Calculated properties

MnCrCo2Ge2 [C2/m]
functional: PET-OMat-S (machine-learned potential)
energy of mixing from MnCoGe and CrCoGe in the P63/mmc structure: 1.391 meV/atom